compound  symmetry  case  method  result  expt.
gallium arsenate (GaAsO4)  P2/c  -  r²SCAN+rVV10  computed electronic band gap 3.99 eV  -
Zr2O2Te  P-3m1  -  r2SCAN  G-modulus 26 GPa; Young modulus 73 GPa  -
NaAl3As2Te2  P-4m2  face: (1 1 4)  r²SCAN+rVV10, with faces that a learned potential relaxed and DFT didn't  E_f (5 nm NP, from slabs relaxed by MLIP, not DFT) -0.540 eV/atom  -
Hf3Tl2C2  C2/m  -  r2SCAN  net magnetic moment μ 0.00 μB per atom  -
(10-10) Sn6SiO8 surface  P6_3mc  -  r2SCAN  IP 5.21 eV  -
(230) ZnBe3Se4 surface  Pmn2_1  -  r²SCAN+rVV10  surface energy 0.60 J m⁻²  -
(-111) Co2ZnGa4Ge surface  P-1  non-spin-polarized  r²SCAN+rVV10  surface energy 1.26 J m⁻²  -
CaSnF6  R-3  -  r²SCAN+rVV10  electron DOS mass 0.71 mₑ; hole DOS mass 36.98 mₑ; minimum CB to CB+1 separation ΔE_min around the CBM 4.12 eV; electron effective mass in the lightest direction 0.71 mₑ; maximum directional electron effective mass 0.73 mₑ; splitting between the spin-up and spin-down conduction band minima 0.00 eV  -
tungsten trioxide (WO3)  P2_1/c  -  r²SCAN+U+rVV10  net magnetic moment μ 0.00 μB per atom  -
MnTi3O6  R3  species: O2  r2SCAN  decomposition energy per O2 released 8.25 eV per molecule; first-step weight loss due to O2 release 4.1 %  -
HgZnBiI  Pmma  -  HSE06+D3  computed electronic band gap 0.57 eV  -
InAl3P4  Pmn2_1  -  r2SCAN  computed electronic band gap 2.01 eV  -
RaIr2P2  P3221  -  r2SCAN  net magnetic moment μ 0.00 μB per atom  -
(110) kesterite-type copper zinc silicon sulfide surface  -  slab: large  the study of adsorption in HSE06 (starting from r²SCAN's structures)  CO adsorption energy (HSE06) -0.68 eV  -
Cd13TeS12  R-3  -  r²SCAN+rVV10  density 6.12 g/cc; formation energy with respect to competing phases 60 meV atom⁻¹; crystal binding energy relative to isolated atoms 2.89 eV/atom  -
(331) Y2AuAl surface  Fm-3m  -  r2SCAN  work function Φ 3.42 eV  -
NaGdGe38Te8Se32  P1  -  r2SCAN  density 5.26 g/cc; formation energy with respect to competing phases 82 meV atom⁻¹; crystal binding energy relative to isolated atoms 3.35 eV/atom  -
AgMgAsS3  P2_13  -  r2SCAN  B0 38 GPa  -
LiMg7GeV15O32  P1  -  r²SCAN+U  G-modulus 71 GPa; Young modulus 187 GPa  -
Pb15Zr16TeO48  Cm  -  HSE06  computed band gap with SOC 2.11 eV  -
La2Co9Si  Immm  -  r2SCAN  formation energy -0.05 eV/atom  -
Hf3Pb2C2  R-3m  -  r2SCAN  net magnetic moment μ 0.00 μB per atom  -
SiAs2  Pnma  -  r2SCAN  G-modulus 16 GPa; Young modulus 38 GPa  -
(01-15) Ti2Mo2Tc2Al surface  R-3m  -  r2SCAN  work function Φ 3.67 eV  -
Sc3SbTe  Pnma  -  PBEsol  cell volume per atom 23.4 Å^3/atom  -
Ga3AlSbAs3  P3m1  (11-20) surface  r²SCAN+rVV10  IP 4.97 eV  -
LaThNiN  Cmcm  -  LDA  B0 110 GPa  -
ikunolite (Bi4S3)  -  -  r²SCAN+rVV10  density 7.76 g/cc; formation energy with respect to competing phases 42 meV atom⁻¹; crystal binding energy relative to isolated atoms 3.06 eV/atom; density of states at the Fermi energy 0.12 per eV per atom  density = 7.97 g/cm³ (ikunolite, natural mineral, about 8% of S replaced by Se, X-ray cell)
Sr2In2S3  I2_13  -  r²SCAN+rVV10  net magnetic moment μ 0.00 μB per atom  -
Tc3Ge2As  P2_12_12_1  -  r²SCAN+rVV10  cell volume per atom 14.5 Å^3/atom  -
SrHgO2  R-3m  -  r2SCAN  density 6.58 g/cc; formation energy with respect to competing phases -161 meV atom⁻¹; crystal binding energy relative to isolated atoms 3.84 eV/atom  -
Ba2LaCu2TaO9  P4/mmm  neutral O vacancy (V_O), oxygen-rich environment  r2SCAN  formation enthalpy -0.17 eV  -